DFT results

vdW-DF-cx predicts that BN (space group P63/mmc, hexagonal) (biaxially strained by -1% in the (0001) plane) has a strain energy of 6.350 meV per atom and a half-trace of the in-plane stress tensor (compression negative) of -11.47 GPa.
MEAM (force field) predicts that Fe2Co2Ni (space group R3m, rhombohedral) (under biaxial strain of -4.5% in the (0001) plane, other dimensions fixed) has a strain energy of 75.39 meV per atom and a half-trace of the in-plane stress tensor (compression negative) of -26.83 GPa.
rigid-ion Morse (force field) predicts that Cu2ZnSnO4 (space group P-3m1) (+2.25% biaxial strain in the (0001) plane) has a strain energy of 8.881 meV per atom and a half-trace of the in-plane stress tensor (compression negative) of 4.569 GPa.
CHGNet 0.3.0 (machine-learned potential) gives Ti3SeS2 (space group Cm, monoclinic) ([100] axis strained uniaxially by +0.8%) a strain energy of 0.248 meV per atom and a uniaxial stress (tension positive) of 0.663 GPa.
CHGNet 0.3.0 (machine-learned potential) predicts that SrCu2As2 (space group P-3m1, trigonal) (biaxially strained by -1.2% in the (0001) plane) has a strain energy of 1.083 meV per atom and a half-trace of the in-plane stress tensor (compression negative) of -0.607 GPa.
DFT-PBEsol gives MgCdF4 (space group Cmmm, orthorhombic) (biaxially strained by +1% in the (001) plane) a strain energy of 0.820 meV per atom and a half-trace of the in-plane stress tensor (compression negative) of 1.366 GPa.
DFT-PBEsol predicts that an isolated sheet of GeP (biaxial in-plane strain ε = -1.2%) has a strain energy of 2.910 meV per atom and an average in-plane stress σ2D (+ tensile, − compressive) of -1.225 N/m.
PET-OMAD-S (machine-learned potential) predicts that Nb2AsP (space group Cm, monoclinic) (+1.6% axial strain along [100] at fixed cross-section) has a strain energy of 2.921 meV per atom and a uniaxial stress (tension positive) of 3.492 GPa.